First-principles data

Crystal & Symmetry & Theory & Remark & net magnetic moment μ [μB per atom] \\
\hline
CaNbO$_{3}$ & Pnma, No. 62 & HSE06 hybrid DFT & - & 0.00 \\
NaBa$_{4}$B$_{10}$O$_{18}$ClF$_{2}$ & P2$_{1}$/c, No. 14 & r2SCAN meta-GGA & - & 0.00 \\
Ba$_{7}$Pt$_{5}$ & C2/m, No. 12 & r2SCAN+rVV10 & - & 0.00 \\
Fe$_{3}$Pb$_{2}$ & R$\bar{3}$m, No. 166 & r2SCAN meta-GGA & - & 1.56 \\
Y6C2N & C2/m & DFT-LDA & - & 0.00 \\
GaTa$_{4}$Te$_{4}$Se$_{4}$ & F$\bar{4}$3m, No. 216 & r2SCAN meta-GGA & the magnetic order is undecided & 0.07 \\
Mg$_{2}$Si$_{5}$N$_{8}$ & P2$_{1}$, No. 4 & r2SCAN meta-GGA & - & 0.00 \\
PtCuSn$_{2}$ & P$\bar{3}$m1, No. 164 & r2SCAN meta-GGA & - & 0.00 \\
Y$_{2}$PS & R$\bar{3}$m, No. 166 & r2SCAN meta-GGA & - & 0.00 \\
cubic lead titanate & - & r2SCAN+rVV10 & - & 0.00 \\
CuTi2O5 & C2/c & r2SCAN+U & - & 0.00 \\
PdTiTe$_{2}$ & P2$_{1}$/c, No. 14 & r2SCAN+rVV10 & - & 0.00 \\
Tb$_{2}$Pt$_{6}$Al & C2/m, No. 12 & r2SCAN+rVV10 & 4f moments left out & 0.00 \\
ZrTi7O16 & P1 & r2SCANh & - & 0.00 \\
Ca3AlSb3 & Pnma & r2SCAN meta-GGA & - & 0.00 \\
Pb$_{2}$Mn$_{3}$O$_{8}$ & C2/m, No. 12 & r2SCAN+rVV10 & - & 0.00 \\
ZrTi$_{2}$O & Cc, No. 9 & r2SCAN meta-GGA & - & 0.00 \\
Ti$_{3}$SnO & Pm$\bar{3}$m, No. 221 & r2SCAN meta-GGA & - & 0.67 \\
Ba24Bi15NbO64 & R3m & r2SCAN meta-GGA & - & 0.00 \\
Ba$_{4}$Ta$_{2}$O$_{9}$ & P321, No. 150 & HSE06 hybrid DFT & - & 0.00 \\
SrAu9Zn2 & I41/amd & r2SCAN meta-GGA & - & 0.00 \\
CuCd2AlSeS3 & Cm & r2SCAN meta-GGA & - & 0.00 \\
cobalt pyroarsenate & P2$_{1}$/c, No. 14 & r2SCAN+U & - & 0.00 \\
Sc2OsZn & P4/mmm & r2SCAN+rVV10 & - & 0.00 \\
Cu16InAl15Se16S16 & C2 & r2SCANh & - & 0.00 \\
Ag3PSe4 & Pmn21 & r2SCAN meta-GGA & - & 0.00 \\
Ag$_{2}$CdSiTe$_{3}$S & Cm, No. 8 & r2SCAN meta-GGA & - & 0.00 \\
MgV$_{4}$O$_{9}$ & P4/n, No. 85 & r2SCAN+U & - & 0.00 \\
farringtonite-type cobalt phosphate & - & HSE06 hybrid DFT & - & 0.00 \\
SrMn$_{2}$P$_{2}$ & I4/mmm, No. 139 & r2SCAN meta-GGA & - & 0.00 \\
V$_{7}$Ge & Pm$\bar{3}$, No. 200 & GGA-PBEsol & - & 0.00 \\
Sr3ZnSn2 & Pnma & r2SCAN meta-GGA & - & 0.00 \\